Computed values

- Rh(CH3C(O)CHC(CH2)O)(acac)* → Rh(acac)* + CH3C(O)CHC(CH2)O* on the Rh(100) surface, acac: acetylacetonate: r2SCAN+rVV10//rev-vdW-DF2 (remark: this method puts whole depositions too far uphill) reaction energy E_rxn, non-interacting separate adsorbates -0.29 eV
- bare zinc-blende ZnS(110), etch step SF6(g) → F and SF5, at the surface (SF6 breaking its S-F bond), 1.22 nm² slab cell: r2SCAN+rVV10 (remark: not checked against measurements; other bonds change too) reaction energy with the separated reactants as the zero of energy 1.50 eV
- Si0.5Ge0.5(100)-(2×1) surface, each dimer atom capped by one Cl, etch step H(g) → H (on the site's own Ge), with the surface's Ge-Si and Ge-Cl parted, and Si-Cl formed (the first reaction of H• near the Ge-Si back bond of (*Si)GeCl3; once the site has reacted with 2 Cl2), initial bond lengths at one Ge site: Ge–Cl 2.17, 2.17, 2.17 Å, Ge–Si 2.52 Å, cell area 1.22 nm²: rev-vdW-DF2//r2SCAN+rVV10 (remark: not checked against measurements; includes the strain of a crowded layer; its electronic state is in doubt; one random arrangement of the alloy; the path was followed in a higher electronic state) reaction energy with the separated reactants as the zero of energy -1.82 eV
- Ge(001) 2×1 surface without co-adsorbates, reaction SiH2Cl* → SiH2* + Cl* (decomposition of an adsorbed fragment; the group's Cl moves to a surface Ge atom that is bonded to its site, and its Si atom bonds to a surface Ge atom that is bonded to its site) at neighbouring atoms of two dimers in one row (Ge-SiH2Cl and Ge-Cl), in-plane supercell area 2.56 nm²: HSE06-D3(BJ)//r2SCAN+rVV10 (remark: not checked against measurements; the reference surface relaxed to a lower form) reaction energy (ΔE_rxn) 0.31 eV, reaction energy for forming the product at the most favorable site found 0.17 eV
- Si(100)-(2×1), with one F on each dimer atom, etch step F(g) → F (on the site's own Sn), with none of the surface's bonds parted (the first reaction of F• near the Sn-Si back bond of (*Si)2SnF2; once the site has reacted with 1 F2; Sn in place of the reacting Si atom), 1.18 nm² cell: RPBE//r2SCAN+rVV10 (remark: not checked against measurements; its electronic state is in doubt) reaction energy with the separated reactants as the zero of energy -3.07 eV
- Cl elimination from adsorbed SiH3Cl to adsorbed SiH3 on Si-terminated PtSi(011) (lattice axes b < a < c) carrying 15.8 preadsorbed Si/nm², slab cell with a surface area of 1.58 nm²: RPBE//rev-vdW-DF2 (remark: not checked against measurements; the surface itself rearranges; the layer rearranges into a lower form than its reference; the search may have missed a lower arrangement of the layer) reaction energy E_rxn, non-interacting separate adsorbates -1.20 eV
- reaction Ir(hfac)(CO)2* + O* → Ir(CO)2* + CF3C(O)2CHC(CF3)O* on Ir(100), hfac: hexafluoroacetylacetonate: r2SCAN+rVV10//rev-vdW-DF2 (remark: this method puts whole depositions too far uphill) reaction energy E_rxn, non-interacting separate adsorbates -0.21 eV
- the reaction Co(tmeda)(C2H5)Cl* → Co(tmeda)Cl* + C2H5* on Co(0001), tmeda: tetramethylethylenediamine: r2SCAN+rVV10//rev-vdW-DF2 (remark: this method puts whole depositions too far uphill; a pose with a barely broken bond is lower) reaction energy E_rxn, non-interacting separate adsorbates -0.98 eV
- bond cleavage in SiI3N(CH3)2* to yield N(CH3)2* and SiI3* on the Si-terminated HfSi(210) slab (bulk cell with b < c < a): r2SCAN+rVV10//rev-vdW-DF2 (remark: not checked against measurements; an adsorbate has partly split) reaction energy E_rxn, non-interacting separate adsorbates -0.40 eV
- SiCl2CH2CHCH2(ads) → SiClCH2CHCH2(ads) + Cl(ads) on NiSi(010) (Ni/Si termination, b < a < c): optB88-vdW//rev-vdW-DF2 (remark: not checked against measurements) reaction energy E_rxn, non-interacting separate adsorbates -0.12 eV
- fragmentation of adsorbed CH2CCHC into CH2C and CHC adspecies on Al-terminated Ni2Al3(10-11): r2SCAN+rVV10//rev-vdW-DF2 (remark: not checked against measurements) reaction energy E_rxn, non-interacting separate adsorbates 0.05 eV
- reaction Hf(NH3)CpCl2* → HfCpCl2* + NH3* on Hf/N-terminated HfN(100): r2SCAN+rVV10//rev-vdW-DF2 (remark: this method puts whole depositions too far uphill) reaction energy E_rxn, non-interacting separate adsorbates -0.69 eV
- reaction of adsorbed SiH4 with adsorbed bromine to form adsorbed SiH3 and adsorbed HBr on Mo/Si-terminated tetragonal MoSi2(110): r2SCAN+rVV10//rev-vdW-DF2 (remark: not checked against measurements) reaction energy E_rxn, non-interacting separate adsorbates 1.40 eV
- formation of surface-bound ethylcyclopentadienyl and SiI2 from adsorbed cyclo[C(CH2CH3)(SiI2)CHCHCHCH] on the mixed Co–Si termination of CoSi2(110): RPBE//rev-vdW-DF2 (remark: not checked against measurements; an adsorbate has partly split) reaction energy E_rxn, non-interacting separate adsorbates -0.34 eV
- reaction dmap* → CH3N(CH3)CH2C(CH3)O* + H* on Al/Ni-terminated NiAl(110) precovered with 6.4 O per nm², 0.94 nm² cell, dmap: 1-dimethylamino-2-propoxide: r2SCAN+rVV10//rev-vdW-DF2 (remark: not checked against measurements; the surface itself rearranges; the layer rearranges into a higher form than its reference, and a lower one may exist; the search may have missed a lower arrangement of the layer) reaction energy E_rxn, non-interacting separate adsorbates 0.77 eV
- hydroxylated monoclinic HfO2(-111), with 2.3 terminal OH and 2.3 bridging OH per nm², reaction O-H* + SiH(NMe2)3 → O-SiH(NMe2)2* + HNMe2 (first ligand exchange), 1.31 nm² cell: RPBE//r2SCAN+rVV10 (remark: not checked against measurements; other bonds change too) energy of reaction ΔEr (reactants and products both separated) 0.21 eV